rhombohedral Na3SbTeSe3 (R3m), (11-20) surface plane
functional: r2SCAN+rVV10
E_surf: 0.3 J/m2

hexagonal LiCaP (lithium calcium phosphide) (P-62m)
functional: LAK
heat of formation: -1.1 eV per atom

tetragonal Pa-Mn-Ga compound PaMn2Ga2 (I4/mmm)
functional: DFT-r2SCAN
B0: 99 GPa

triclinic CaFe2O4 (calcium iron oxide) (P1)
functional: DFT-HSE06
computed bandgap: 3.2 eV
observed: CaFe2O4 (Pnma): band gap 1.9 eV (p-type)

tetragonal Li5Cd4In2VS12 (P-4)
functional: DFT-HSE06
computed minimum direct band gap: 1.62 eV

Cu3SnO4 (C2/m)
functional: r2SCAN+rVV10
mean atomic volume: 12 Å³ per atom

tetragonal Ir3Pt2P2 (iridium platinum phosphide) (P4/nmm)
functional: r2SCAN+rVV10
computed bandgap: 0.0 eV

rhombohedral Ni2MnTiO6 (nickel manganese titanium oxide) (R3), (10-14) surface plane
functional: r2SCAN+U
remark: may be polar
E_surf: 1.6 J/m2